DFT results

Q: What does r2SCAN meta-GGA give for MgZnCd₂Te₄ (Cm, no. 8) (+3% biaxial strain in (010), no Poisson relaxation)?
A: The softest optical mode frequency at q = 0 (negative if unstable) is 35.28 cm⁻¹.

Task: estimate the DFT (PBEsol) result for BaMgCu₂ (R3m, no. 160).
Answer: bulk modulus B0 36 GPa

Q: What does DFT (PBEsol) give for Cs₄Mg₂Zn₂As₃P (Fmm2, no. 42)?
A: The softest optical mode frequency at q = 0 (negative if unstable) is 54.97 cm⁻¹.

Task: estimate the LDA (VWN) result for LaNi3Rh2 (Cmmm).
Answer: electronic DOS in a window of about ±0.2 eV centered on the Fermi energy 1.086 states/eV per atom

Q: What does DFT (PBEsol) give for Sn4ZnPbS2Te4 (Cm)?
A: The softest optical mode frequency at q = 0 (negative if unstable) is 34.08 cm⁻¹.

Q: What does r2SCAN meta-GGA give for Cd3Hg2S5 (R3m) (-1% uniaxial strain along [0001]) (remark: without LO-TO splitting)?
A: The maximum zone-center phonon frequency (no LO-TO splitting) is 294 cm⁻¹.

Q: What does optB88-vdW give for LiCdPTe₄ (I4̄, no. 82)?
A: The calculated direct gap Eg,dir is 0.890 eV.

Q: What does r2SCAN meta-GGA give for LiZrIrNi (F4̄3m, no. 216)?
A: The electronic DOS in a window of about ±0.2 eV centered on the Fermi energy is 0.322 states/eV per atom and the average vF is 3.424 10⁵ m/s.

Task: estimate the SevenNet-0 (machine-learned potential) result for MgRuO₄ (Pnc2, no. 30) (+0.8% equibiaxial strain in (001)) (remark: without LO-TO splitting).
Answer: maximum zone-center phonon frequency (no LO-TO splitting) 651 cm⁻¹

Q: What does rVV10 give for 2H-vanadium diselenide?
A: The V/N is 21.1 A^3/atom.

Q: What does DFT (PBEsol) give for BaTi2Ir2 (I4/mmm)?
A: The E_form is -0.51 eV per atom.

Task: estimate the DFT (PBEsol) result for monoclinic Cu2GeS3 (Cc) (+0.5% biaxial strain in the (010) plane) (remark: without LO-TO splitting).
Answer: maximum zone-center phonon frequency (no LO-TO splitting) 385 cm⁻¹